Simulation summary

- ThOI$_{2}$ (No. 160), two-dimensional (2D) nanosheet, 4 layers: HSE06+D3(BJ) calculated E$_{g}$ 2.43 eV
- Cd3S2Te (P63mc), (10-10) surface, 11.1 Å film: DFT (PBEsol) calculated E$_{g}$ 0.72 eV